First-principles data

[DFT (PBEsol)] wurtzite zinc(II) selenide, Zn-site Cr (Cr_Zn), site fraction 1/18: total spin moment per cell = 4 μ_B, maximum local spin moment = 3.428 μ_B
[optB88-vdW] Th2S3-type titanium sesquioxide, Ti-site Pb (Pb_Ti) (site 2 of 2), site fraction 1/16: total spin moment per cell = 0.058 μ_B, maximum local spin moment = 0.020 μ_B
[DFT (r2SCAN)] chalcopyrite silver gallium diselenide in I-42d, Ga-site Mo (Mo_Ga), site fraction 1/10: total spin moment per cell = 1.022 μ_B, maximum local spin moment = 0.786 μ_B
[DFT (PBEsol)] tetragonal AlSr2O3H in I4mm, neutral H-site vacancy (V_H), supercell of 35 atoms: total spin moment per cell = 1 μ_B, maximum local spin moment = 0.039 μ_B